Calculated properties

Within r2SCAN, Co2ZnIn intermetallic in #47 is found to have a computed bandgap energy of 0.00 eV.
Within HSE06, C9H7NO2 in #4 is found to have a computed bandgap energy of 3.67 eV.
K2AuPO4 in #11 was studied in r2SCAN, where its computed bandgap energy equals 2.35 eV.
Within HSE06, PdH6C4O4 in P21/m is found to have a computed bandgap energy of 2.54 eV.
Within HSE06, PbYSbI2 in #156 is found to have a computed bandgap energy of 1.57 eV.
Within HSE06, AuSbTe4 in #12 is found to have a computed bandgap energy of 0.00 eV.
Within HSE06, MgMnGe2O6 in #15 is found to have a computed bandgap energy of 3.06 eV.
Li2AgScBr6 (lithium silver scandium bromide) in #146 was studied in HSE06, where its computed bandgap energy equals 3.84 eV.
Hf2RhIrBi2 in Pm was studied in r2SCAN, where its computed bandgap energy equals 0.14 eV.
Within r2SCAN, pseudo-scheelite caesium perrhenate is found to have a computed bandgap energy of 4.94 eV.
Within HSE06, Ti4OTe9I4 in C2/c is found to have a computed bandgap energy of 1.21 eV.
Within HSE06, C9H7N3 in #2 is found to have a computed bandgap energy of 2.62 eV.
Within r2SCAN, Cs3SbF8 in #186 is found to have a computed bandgap energy of 3.73 eV.
Within HSE06, Zr3Fe3NiGe2 (zirconium iron nickel germanide) in #189 is found to have a computed bandgap energy of 0.00 eV.
CaGeSi in R3m was studied in HSE06, where its computed bandgap energy equals 0.00 eV.
Within HSE06, alpha-sodium manganese(III) oxide is found to have a computed bandgap energy of 3.64 eV.
Within HSE06, Cs2KCd2Cl7 (cesium potassium cadmium chloride) in #139 is found to have a computed bandgap energy of 3.88 eV.
Within HSE06, CrIrO4 (chromium iridium oxide) in #109 is found to have a computed bandgap energy of 0.48 eV.
Rb2CeY2S6 (rubidium cerium yttrium sulfide) in #12 was studied in HSE06, where its computed bandgap energy equals 2.58 eV.
C14H10CdN6Zn in Cccm was studied in r2SCAN+rVV10, where its computed bandgap energy equals 4.28 eV.
AuTeBr7 in #2 was studied in r2SCAN+rVV10, where its computed bandgap energy equals 1.17 eV.
YNb3Se6 (yttrium niobium selenide) in #193 was studied in HSE06, where its computed bandgap energy equals 0.73 eV.
Within HSE06, CaLa2Se3 (calcium lanthanum selenide) in #164 is found to have a computed bandgap energy of 0.00 eV.
K3AgMn2Br8 (potassium silver manganese bromide) in #164 was studied in HSE06, where its computed bandgap energy equals 3.66 eV.
Np2SnCl8 (neptunium tin chloride) in #12 was studied in HSE06, where its computed bandgap energy equals 3.02 eV.
Within r2SCAN, Sc6Ir5Cu intermetallic in #71 is found to have a computed bandgap energy of 0.00 eV.
ScPd5P (scandium palladium phosphide) in #123 was studied in HSE06, where its computed bandgap energy equals 0.00 eV.
Within r2SCAN, SrLaMg2Co intermetallic in #123 is found to have a computed bandgap energy of 0.00 eV.
thallium aluminum molybdate in #164 was studied in HSE06, where its computed bandgap energy equals 5.25 eV.
PbAcO (lead actinium oxide) in #129 was studied in HSE06, where its computed bandgap energy equals 0.00 eV.
Within HSE06, Cs2LaF6 (cesium lanthanum fluoride) in #189 is found to have a computed bandgap energy of 0.00 eV.
C6H10Cl2CuN14 in #14 was studied in HSE06, where its computed bandgap energy equals 3.05 eV.